* As1 Ga2 In2 Sb3 in R-3m, #166, uniaxial strain ∥ [0001]: -2.25%: PBEsol (remark: doubtful) density of states within about 0.2 eV of the Fermi energy 0.585 states/eV per atom
* AuS in Fm-3m: LDA density of states within about 0.2 eV of the Fermi energy 0.431 states/eV per atom, average v$_{F}$ 10.49 10⁵ m/s